Computed values

- p(2×2)-O/Ir(111) (0.25 ML, fcc hollow), surface Ir atom (bonded to 9 Ir, and to O of the adsorbate; 1.2 Å below the adsorbate-free surface's top heavy atom; one of 2 alike) beside reacted EtCOOH (split into C3H5O (on Ir and O) and OH (on Ir)), adsorbate coverage of 0.98 per nm²: r2SCAN ΔSCF on r2SCAN+rVV10 geometries (remark: its lab check passed, but had no case like this; other products may be lower) Ir 4f7/2 BE (vs. E$_{F}$, one-point calibration to experiment) 60.75 eV, XPS chemical shift of Ir 4f7/2 from the substrate component -0.06 eV, initial-state Ir 4f7/2 chemical shift referenced to the substrate signal -0.08 eV, final-state contribution to the Ir 4f7/2 core-level shift relative to the substrate peak 0.02 eV